First-principles data

Ti$_3$MoGa$_4$ (Pmn2$_1$, No. 31) by r²SCAN => mean interband ε2 from 800 to 2500 nm 39
Sc$_5$CuGa$_4$ (P4/mmm, No. 123) by r²SCAN => mean interband ε2 from 800 to 2500 nm 30
V6CoAu (Pm-3) by r²SCAN => mean interband ε2 from 800 to 2500 nm 66
BaAu4 (I4/mmm) by r²SCAN => mean interband ε2 from 800 to 2500 nm 27
Pd$_5$Zn$_2$As (Pbam, No. 55) by r²SCAN => mean interband ε2 from 800 to 2500 nm 47
ScNiRhPt (Pmmm, No. 47) by r²SCAN => mean interband ε2 from 800 to 2500 nm 33
YRu$_2$Ge$_2$B (P4/mmm, No. 123) by r²SCAN => mean interband ε2 from 800 to 2500 nm 23
NbPd$_9$Zn$_2$ (P4/mmm, No. 123) by r²SCAN => mean interband ε2 from 800 to 2500 nm 40